DFT results

crystal, space group, case, theory, result
Ba5Co5O14, C2, "(100) surface, ending in Ba2CoO2 over O", r2SCAN+U, outer atoms move out from slab middle (O) -0.14 Å; outer atoms move out from slab middle (Co) -0.34 Å
BaCoTeO6, C2, "(001) facet, terminated by a half-occupied layer of Ba, with 3 O beneath", r2SCAN+U, outer atoms move out from slab middle (Ba) -0.44 Å
SrAu4Cd2, I4/mmm, "(101) facet, terminated by 2 Au, with Cd beneath", DFT-r2SCAN, outer atoms move out from slab middle (Au) -0.15 Å
BiIrO4, P21/c, "(10-1) surface, ending in Bi over IrO", DFT-r2SCAN, outer atoms move out from slab middle (Bi) -0.25 Å
double perovskite Ba2CaMoO6, -, "(110) facet, terminated by 2 O, with Ba2CaMoO2 beneath", DFT-r2SCAN, outer atoms move out from slab middle (O) -0.14 Å
YAgSn2S4, P2/m, "(100) facet, terminated by a half-occupied layer of YSn, with 2 S beneath", DFT-r2SCAN, outer atoms move out from slab middle (Sn) 0.45 Å; outer atoms move out from slab middle (Y) -1.83 Å
Cs9GaO4, I4/mcm, "(110) surface, ending in half a plane of Cs over Cs", r2SCAN+rVV10, outer atoms move out from slab middle (Cs) 0.03 Å
YZnGa, P63/mmc, "(10-10) facet, terminated by a half-occupied layer of Y, with ZnGa beneath", DFT-r2SCAN, outer atoms move out from slab middle (Y) -0.26 Å